Simulation summary

| formula | symmetry | case | functional | remark | result |
|---|---|---|---|---|---|
| V3GaO8 | Cm | ε = -3.6% along [010], all other strain components zero | DFT-LDA | - | largest spin moment on one atom 0.943 μB |
| VSCl | C2/m | - | r2SCAN+D3(BJ) | - | largest spin moment on one atom 1.831 μB |
| Ba2CrSbSO5 | I4mm | - | r2SCAN meta-GGA | - | largest spin moment on one atom 2.633 μB |
| Fr2Mn2BrCl5 | Amm2 | +2.4% uniaxial strain along [100], other dimensions held | RS-DDH | not the ground state | largest spin moment on one atom 4.587 μB |
| Mo3S4Se2 | P3m1 | lattice parameters set to Zr3S4Se2 values | HISS | - | largest spin moment on one atom 2.009 μB |
| Eu2FeH6 | Fm-3m | under biaxial strain of -1% in the (001) plane | HSE06 hybrid DFT | - | largest spin moment on one atom 6.871 μB; energy relative to the unstrained cell 0.911 meV/atom; mean in-plane stress, positive in tension -1.365 GPa |
| VF2Cl2 | P2/c | at 4.5 GPa | HSE06+D3(BJ) | - | largest spin moment on one atom 1.024 μB |
| Sr2CrNbO6 | C2/m | +2% uniaxial strain along [010] | BEEF-vdW | not the ground state | largest spin moment on one atom 2.680 μB |
| Rb2LiMoF6 | Fm-3m | - | HISS | - | largest spin moment on one atom 2.016 μB |
| ScCo | Pm-3m | - | r2SCAN meta-GGA | - | largest spin moment on one atom 1.069 μB |
| NiRhF6 | R-3 | under biaxial strain of -2.4% in the (0001) plane | HSE06 hybrid DFT | - | largest spin moment on one atom 1.787 μB |
| MoCdInF6 | P312 | - | vdW-DF-cx | - | largest spin moment on one atom 2.406 μB |
| NdTeF | Cmme | - | r2SCAN meta-GGA | - | largest spin moment on one atom 2.803 μB |
| CsErS2 | R-3m | - | PBEsol+U | - | largest spin moment on one atom 2.936 μB |
| Cd2MnI5Cl | Cm | - | MVS | - | largest spin moment on one atom 4.510 μB |
| Cd2MnS3 | P63mc | under biaxial strain of +3% in the (11-20) plane | PBE0 | not the ground state | largest spin moment on one atom 4.541 μB |